Computed values

| crystal | space group | system | theory | remark | result |
|---|---|---|---|---|---|
| gas-phase reaction [Al(NHtBu)3]2 → 2 Al(NHtBu)3 | - | - | a collision-limit estimate on ωB97M(2)//PBE0-D3(BJ) | not checked against measurements | log10 of an upper bound on the high-pressure rate constant in s⁻¹ at 200 °C -2.6; log10 of an upper bound on the high-pressure rate constant in s⁻¹ at 300 °C 1.6; log10 of an upper bound on the high-pressure rate constant in s⁻¹ at 400 °C 4.5 |
| MgO | Fm-3m | B on Mg's site, charge -1, B relaxed off the site, no free-carrier scattering, 1e20 defects/cm³ | PBEsol (partly with r2SCAN force constants) + T-matrix and Boltzmann transport | the same calculation in r2SCAN missed its lab check on dopants that give free carriers; the defect's scattering is probably a little low | average phonon-defect scattering rate at 2 THz 1.2 ns⁻¹; average phonon-defect scattering rate at 3 THz 7.6 ns⁻¹; average phonon-defect scattering rate at 4 THz 44 ns⁻¹; average phonon-defect scattering rate at 6 THz 180 ns⁻¹; average phonon-defect scattering rate at 8 THz 160 ns⁻¹; average phonon-defect scattering rate at 12 THz 210 ns⁻¹ |
| Si3Ge (P-4m2) doped with carbon to 2.5×10²⁰ cm⁻³ (2.08% of the germanium sites) | - | chemically ordered alloy, periodic neutral impurities, r2SCAN lattice of the undoped host, spin-orbit coupling neglected | TASK on r2SCAN geometries | not checked against measurements | conduction band velocity normalized to the undoped band's at the level one electron per dopant would reach (corrected for the dopant array's band folding) 0.98; conduction-band spectral weight after unfolding, at the energy one electron per impurity atom would reach 98 %; proportion of conduction-band wavefunction weight on C sites at EF assuming one electron per dopant 0.8 %; fraction of the conduction band on the replaced host atom prior to doping, at the filling level for one electron per dopant 0.9 % |
| underdense amorphous InGaZnO4 of density 5.24 g/cm³ | - | O atom (bonded to 1 In, 1 Ga and 1 Zn; to 2 In, 1 Ga and 1 Zn without the defect; 3.16 Å from the defect) at interstitial H (charge -1; as H on metal; nearest metals Ga at 1.6 Å, In at 2.0 Å, Ga at 2.9 Å, Ga at 3.1 Å and Ga at 3.1 Å) | r2SCAN | such values missed their lab check; a learned potential made the glass; usually not the lowest form at this charge | NQCC C_Q for ¹⁷O 3.29 MHz; ηQ 0.21 |